t-ZrO2:Ca (P42/nmc) with 3.12% Ca on the cation sublattice and 1.56% charge-compensating V_O on the O sublattice, film constrained in plane to the (111) net of the polar phase, biaxially strained by +3%, own lowest-energy orientation, alloy modeled by one Zr31CaO63 SQS by r²SCAN+rVV10 (remark: the tetragonal cell is distorted, and is tetragonal only on average) => average dynamical charge of Ca, Born (transverse) 2.55 e, average dynamical charge of Zr, Born (transverse) 5.33 e, average dynamical charge of O, Born (transverse) -2.66 e